Calculated properties

With r²SCAN+D3(BJ), we obtain for ordered K₀.₅Rb₀.₅LiTe in P4mm an energy of mixing from RbLiTe and KLiTe in the P4/nmm structure of 4.239 meV/atom.